DFT results

We ran HSE06 hybrid DFT on Si substituting for Ga in AuCu2GaTe4 (I-42m) (1 in 4) and found that its ΔE_sub is 0.47 eV.
We ran r2SCAN meta-GGA on substitutional Ir on the Cu site in CuAlTe2 (I-42d) (1/8 substitution) and found that its a-axis length is 6.028 Å, its c is 12.08 Å, its average of the 4 shortest interatomic distances from the doping site is 2.573 Å and its relative variation of the volume per atom is 0.020 %.
When substitutional Al on the Rh site in MnRh2S4 (I41/amd) (1/8 substitution) is calculated with r2SCAN meta-GGA, the a-axis length is 7.085 Å, the c is 10.02 Å, the average of the 6 shortest interatomic distances from the doping site is 2.401 Å and the relative variation of the volume per atom is 0.254 %.
When neutral Sn on the In site (next to 2 In and 10 Sn) in In3Sn5 (Pmmm) (32-atom host supercell, Sn-rich regime) is calculated with HSE06 hybrid DFT (remark: doubtful: it includes the strain energy of another functional's geometry), the ΔEf is 0.53 eV.
When Se substituting for Cl (1-fold site) in Rb2PdHg2Cl8 (C2/m) (1 in 16) is calculated with HSE06 hybrid DFT, the a-axis length is 11.81 Å, the unit cell dimension b is 7.101 Å, the c is 10.18 Å, the average distance from the dopant site to its nearest neighbor is 2.421 Å and the relative variation of the volume per atom is 0.823 %.
We ran DFT-LDA on the (001) surface of MgZrRh (Pnma) (film thickness 12.2 Å) and found that its DOS near EF (about ±0.2 eV) is 0.727 states/eV per atom.
When a neutral K vacancy (3-fold site) in K2PbSnAs2 (P3m1) (24-atom supercell) is calculated with r2SCAN meta-GGA, the average nearest-neighbor outward relaxation at the defect site is 0.003 Å and the maximum host-atom displacement Δr_max is 0.046 Å.
When the (110) surface of Ta3Mn (P4/mmm) (film thickness 8.8 Å) is calculated with HSE06 hybrid DFT (remark: doubtful: it includes the strain energy of another functional's geometry), the surface energy γ is 3.11 J/m².
When the (100) surface of Sc2Co2Si (Immm) (5.6 Å film) is calculated with MACE-MPA-0 (machine-learned potential), the surface energy γ is 1.79 J/m².
We ran DFT (PBEsol) on ordered Mg0.5Zn0.5Sc (Fm-3m) and found that its formation energy is -0.17 eV per atom.
When the (110) surface of LiI (Fm-3m) (8.4 Å film) is calculated with MS-PBEl, the calculated band gap is 4.48 eV. When bulk LiI (rock salt, Fm-3m) is measured, the band gap is 6.1 eV (mostly low-temperature values).
We ran HISS on substitutional Nb on the Ti site in TiWPt2Si4 (P4/mmm) (1/4 substitution) and found that its DOS near EF (about ±0.4 eV) is 0.319 states/eV per atom.
We ran HSE06 hybrid DFT on the (110) surface of Pd2AgSb (Fm-3m) (9.1 Å film) (remark: doubtful: it includes the strain energy of another functional's geometry) and found that its surface energy γ is 0.76 J/m².
We ran DFT (PBEsol) on LiGaSTe (Cc) and found that its calculated band gap is 2.09 eV.
We ran DFT-LDA on the (010) surface of V2Ti2O7 (P-1) (film thickness 5.0 Å) (remark: doubtful: it includes the strain energy of another functional's geometry) and found that its surface energy γ is 1.08 J/m².
When YNbO4 (P2/c) is calculated with MACE-MPA-0 (machine-learned potential), the formation energy is -3.27 eV per atom.